{"compound": "Cs2VTe2S", "space_group": "C2/m", "method": "r²SCAN+rVV10", "nearest neighbours (V–S) [Å]": 2.23, "nearest neighbours (V–Te) [Å]": 2.50, "nearest neighbours (Cs–S) [Å]": 3.63}
{"compound": "UHf2Se6", "space_group": "C2/m", "method": "r²SCAN+rVV10", "nearest neighbours (Hf–Se) [Å]": 2.65, "nearest neighbours (U–Se) [Å]": 2.81}
{"compound": "Cr2V4Se9", "space_group": "C2/c", "method": "r2SCAN", "nearest neighbours (V–Se) [Å]": 2.49, "nearest neighbours (Cr–Se) [Å]": 2.52}
{"compound": "RbCdSb", "space_group": "P63/mmc", "method": "r²SCAN+rVV10", "nearest neighbours (Cd–Sb) [Å]": 2.79, "nearest neighbours (Rb–Cd) [Å]": 3.88}
{"compound": "Pb8O5(PO4)2", "space_group": "C2/m", "method": "r²SCAN+rVV10", "nearest neighbours (P–O) [Å]": 1.54, "nearest neighbours (Pb–O) [Å]": 2.17}
{"compound": "Hf6SiBi2", "space_group": "P-62m", "method": "r2SCAN", "nearest neighbours (Hf–Si) [Å]": 2.65, "nearest neighbours (Hf–Bi) [Å]": 2.96}
{"compound": "NbMnRh6", "space_group": "P4/mmm", "method": "r2SCAN", "nearest neighbours (Rh–Rh) [Å]": 2.70, "nearest neighbours (Mn–Rh) [Å]": 2.71, "nearest neighbours (Nb–Rh) [Å]": 2.72}
{"compound": "La7NBr12", "space_group": "R-3", "method": "r²SCAN+rVV10", "nearest neighbours (La–N) [Å]": 2.59, "nearest neighbours (La–Br) [Å]": 3.00}